We ran r²SCAN+rVV10 on Sr3PbSe4 [I4/mmm] and found that its modulus of rigidity (G) is 29 GPa and its tensile modulus is 73 GPa.

When ordered WTe1.5Se0.5 [Pm] is calculated with r²SCAN+rVV10, the modulus of rigidity (G) is 24 GPa and the tensile modulus is 59 GPa.

When Cs3Co2NbN4 [P-1] is calculated with r2SCAN, the modulus of rigidity (G) is 14 GPa and the tensile modulus is 39 GPa.

We ran r²SCAN+U on NiMnSn2O6 [R-3] and found that its modulus of rigidity (G) is 69 GPa and its tensile modulus is 182 GPa.

We ran r2SCAN on Ba5BiSc2O7 [P4/mmm] and found that its modulus of rigidity (G) is 38 GPa and its tensile modulus is 98 GPa.

When Zr6AlN [R-3] is calculated with r2SCAN, the modulus of rigidity (G) is 44 GPa and the tensile modulus is 118 GPa.

When YHfPd6 [R-3m] is calculated with r2SCAN, the modulus of rigidity (G) is 77 GPa and the tensile modulus is 201 GPa.

We ran r2SCAN on LiScZr11O23 [P1] and found that its modulus of rigidity (G) is 90 GPa and its tensile modulus is 233 GPa.

When NaMg3AlTe5 [P2_13] is calculated with r²SCAN+rVV10, the modulus of rigidity (G) is 13 GPa and the tensile modulus is 33 GPa.

We ran PBEsol on ScGe [P63/mmc] and found that its modulus of rigidity (G) is 45 GPa and its tensile modulus is 114 GPa.

We ran r²SCAN+U on CuGeO3 [C2/m] and found that its modulus of rigidity (G) is 37 GPa and its tensile modulus is 93 GPa.

When Mo5O2S8 [Cmcm] is calculated with r2SCAN, the modulus of rigidity (G) is 28 GPa and the tensile modulus is 70 GPa.

When RbTh2Sb3 [P-3m1] is calculated with r²SCAN+rVV10, the modulus of rigidity (G) is 22 GPa and the tensile modulus is 56 GPa.

We ran r2SCAN on LiFeIr3Al [Amm2] and found that its modulus of rigidity (G) is 120 GPa and its tensile modulus is 303 GPa.

We ran r2SCAN on Ca5Sc2O8 [C2/m] and found that its modulus of rigidity (G) is 78 GPa and its tensile modulus is 191 GPa.

We ran r2SCAN on Na2MoO4 [Pnma] and found that its modulus of rigidity (G) is 18 GPa and its tensile modulus is 46 GPa.

We ran r²SCAN+D4 on GeS2 [P42/nmc] and found that its modulus of rigidity (G) is 19 GPa and its tensile modulus is 47 GPa. Measurements on GeS2 (amorphous) find a shear modulus of 6.06 GPa (glass, listed for glass transition range) and a Young's modulus of 20 GPa.

We ran r2SCAN on Hf4O7(CO3) [P2_1] and found that its modulus of rigidity (G) is 73 GPa and its tensile modulus is 188 GPa.

We ran r²SCAN+rVV10 on InGe6Se8 [R-3] and found that its modulus of rigidity (G) is 14 GPa and its tensile modulus is 35 GPa.

We ran r2SCAN on Y3Rh8Ga3 [Pm-3m] and found that its modulus of rigidity (G) is 48.8 GPa and its tensile modulus is 130 GPa.

When Mg2Zr3N5 [Immm] is calculated with PBEsol, the modulus of rigidity (G) is 158 GPa and the tensile modulus is 382 GPa.

We ran r2SCAN on Ru6PdPt6Cu3Au5 [Cm] and found that its modulus of rigidity (G) is 60 GPa and its tensile modulus is 165 GPa.

When CsCd2F5·2H2O [Immm] is calculated with r²SCAN+rVV10, the modulus of rigidity (G) is 24 GPa and the tensile modulus is 64 GPa.

We ran r2SCAN on Ca2MgIr2 [P4/mbm] and found that its modulus of rigidity (G) is 35 GPa and its tensile modulus is 91 GPa.